Computed values

At the DFT (PBEsol) level, InAsO4 (indium arsenate) [I4_1/a, #88] (remark: without LO-TO splitting) shows a highest zone-center phonon frequency of 777 cm-1.